First-principles data

| Compound | Symmetry | System | Functional | Remark | Result |
|---|---|---|---|---|---|
| wurtzite AlN | P63mc | Cr on Al's site, in its lowest form at each charge | HSE06 | not checked against measurements | formation enthalpy change ΔH_f of the defect (q = -1, E_F = E_VBM) at -1.5% hydrostatic volumetric strain 117 meV; formation enthalpy change ΔH_f of the defect (q = -1, E_F = E_VBM) at +1.5% hydrostatic volumetric strain -117 meV; change in defect formation energy at -2% biaxial strain in the (001) plane for charge state -1, with the Fermi level at the VBM 464 meV; change in defect formation energy at +2% biaxial strain in the (001) plane for charge state -1, with the Fermi level at the VBM -527 meV; formation energy at -1% strain under [100] uniaxial stress relative to the unstrained crystal, charge state -1, energetically most favourable orientation, Fermi level at the valence band maximum 88 meV; formation energy at +1% strain under [100] uniaxial stress relative to the unstrained crystal, charge state -1, energetically most favourable orientation, Fermi level at the valence band maximum -96 meV |
| monoclinic Ga2O3 | - | substitutional aluminum impurity at the gallium site, global-minimum configuration found for each charge state | HSE06 | not checked against measurements | change in defect formation energy at -1.5% volumetric strain under hydrostatic deformation, charge state 0 -60 meV; change in defect formation energy at +1.5% volumetric strain under hydrostatic deformation, charge state 0 58 meV; strain-induced shift in formation energy under -2% in-plane biaxial strain on (001), charge state q = 0 -119 meV; strain-induced shift in formation energy under +2% in-plane biaxial strain on (001), charge state q = 0 117 meV; ΔE_f (q = 0) at -1% strain under uniaxial stress along [100] -12 meV; ΔE_f (q = 0) at +1% strain under uniaxial stress along [100] 12 meV |
| CaF2 | Fm-3m | O on F's site, in its lowest form at each charge | HSE06 | the supercell may bias an open shell's anisotropy; not checked against measurements | change in defect formation energy at -1.5% volumetric strain under hydrostatic deformation, charge state 0 18 meV; change in defect formation energy at +1.5% volumetric strain under hydrostatic deformation, charge state 0 -18 meV; change in defect formation energy at -2% biaxial strain in the (001) plane, most favorable orientation, charge state 0 -8 meV; change in defect formation energy at +2% biaxial strain in the (001) plane, most favorable orientation, charge state 0 -119 meV; strain-induced shift in formation energy for the lowest-energy defect orientation, uniaxial stress along [110], -1% strain, q = 0 -1 meV; strain-induced shift in formation energy for the lowest-energy defect orientation, uniaxial stress along [110], +1% strain, q = 0 -16 meV |
| m-HfO2 | - | substitutional cadmium impurity at the hafnium site, global-minimum configuration found for each charge state | HSE06 | not checked against measurements | formation enthalpy change ΔH_f of the defect (q = -2, E_F = E_VBM) at -1.5% hydrostatic volumetric strain 171 meV; formation enthalpy change ΔH_f of the defect (q = -2, E_F = E_VBM) at +1.5% hydrostatic volumetric strain -153 meV; change in defect formation energy at -2% biaxial strain in the (001) plane for charge state -2, with the Fermi level at the VBM 447 meV; change in defect formation energy at +2% biaxial strain in the (001) plane for charge state -2, with the Fermi level at the VBM -381 meV; ΔE_f (q = -2, E_F = E_VBM) at -1% strain under uniaxial stress along [100] 117 meV; ΔE_f (q = -2, E_F = E_VBM) at +1% strain under uniaxial stress along [100] -121 meV |